Simulation summary

| Crystal | Symmetry | System | Method | Result | measured |
|---|---|---|---|---|---|
| Ca2P2Se6 | #14 | - | r2SCAN+rVV10 | compression modulus 37 GPa | - |
| Hf2PSe2 | #166 | - | r2SCAN+rVV10 | ρ 8.28 g cm⁻³; signed distance to the hull of all other phases (positive above) 14 meV per atom; cohesion energy 5.96 eV/atom; D(EF) 0.25 per eV per atom | - |
| Sc3CoC4 | #71 | (110) surface | r2SCAN+rVV10 | E_surf 2.1 J m⁻² | - |
| MgCd3S4 | Pmn21 | - | DFT (r2SCAN) | ε_elec from r2SCAN 4.89 | - |
| YN | F-43m | - | DFT (r2SCAN) | formation energy per atom -1.7 eV/atom | YN (fcc, Fm-3m): formation enthalpy = -71.5 kcal/mol, or -1.55 eV/atom (298 K) |
| chalcopyrite BeSnP2 | - | - | HSE06+D3 | net magnetic moment μ 0.0 μB/atom | - |
| NiZr2S4 | #12 | (20-1) surface | DFT (r2SCAN) | E_surf 0.4 J m⁻² | - |
| dittmarite-type KMnPO4·H2O | - | (130) surface | r2SCAN+U | E_surf 0.5 J m⁻² | - |